First-principles data

| Formula | Space group | Method | Result |
|---|---|---|---|
| hexagonal AlTa₃S₆ | P6₃/mcm | r2SCAN | formation enthalpy -1.3 eV/atom |
| hexagonal Sc₃RuGa₃Sn₂ | P6̄2m | r2SCAN | mean atoms-in-molecules (AIM) basin volume for Sc 12.3 Å^3; mean atoms-in-molecules (AIM) basin volume for Ru 22.4 Å^3; mean atoms-in-molecules (AIM) basin volume for Ga 18.0 Å^3; mean atoms-in-molecules (AIM) basin volume for Sn 31.6 Å^3 |